First-principles data

GeSiN2O [Cm]; MACE-MPA-0+D3(BJ) (machine-learned potential); ΔEf -1.24 eV/atom
(100)-oriented AlGa2PAs2 surface [Imm2], slab thickness = 8.0 Å; PBE; mean nearest-neighbour (NN) spacing 2.397 Å; film thickness measured between the outermost atomic centers 6.584 Å; minimum distance between any two atoms 2.351 Å
CdZn2S2Te [P3m1], Cl substituting for S (site 1 of 4), 1 in 12; PBE+D4 (remark: doubtful: it includes the strain energy of another functional's geometry); substitution energy 0.88 eV
(111)-oriented AuSn2 surface [Fm-3m], slab thickness = 7.7 Å; r2SCAN+SOC; density of electronic states g(E) within roughly 0.2 eV on either side of the Fermi level 0.366 states/eV per atom
ScIn3O6 [R3], Ca substituting for Sc, 1 in 4; r2SCAN; total magnetic moment per cell 0.999 μ_B; largest on-site spin moment 0.078 μ_B
ordered In0.2Ga0.4Al0.4As [Cm]; MACE-MPA-0 (machine-learned potential); ΔEf -0.37 eV/atom
WGeSi [I4mm], (100) surface, 9.9 Å film; PET-OMAD-S (machine-learned potential); surface energy per unit area 2.43 J m⁻²
RuCuAl4 [I422], point defect Ni_{Cu}, substituted fraction x = 1/4; LDA; density of electronic states g(E) within roughly 0.4 eV on either side of the Fermi level 0.498 states/eV per atom
ordered Ga0.2Al0.8As0.8Sb0.2 [Cm], point defect Te_{As} (site 4 of 4), substituted fraction x = 1/12; PET-OMat-S (machine-learned potential); substitution energy 0.54 eV
SnZnSe2 [R3m]; PBEsol+D3 (remark: without LO-TO splitting); highest Γ-point phonon frequency 252 cm^-1
Sc6FeSb2 [P-62m], point defect Pb_{Sb}, substituted fraction x = 1/6; PBEsol; unit cell dimension a 7.572 Å; c-axis lattice parameter 3.851 Å; average bond length at the dopant site (9 nearest neighbors) 3.031 Å; relative change in volume per atom 0.574 %
ordered Ga0.25Al0.75P0.25As0.75 [Pm], point defect v_{As}[0] (next to 3 Al and 1 Ga), 32-atom supercell, referenced to the pure elements; PBEsol; ΔEf 3.59 eV